DFT results

Task: estimate the vdW-DF2 result for HfWSi [#156].
Answer: formation energy per atom 0.1 eV per atom

Task: estimate the DFT-PBE result for Nb2CO [#166].
Answer: formation energy per atom -1.2 eV per atom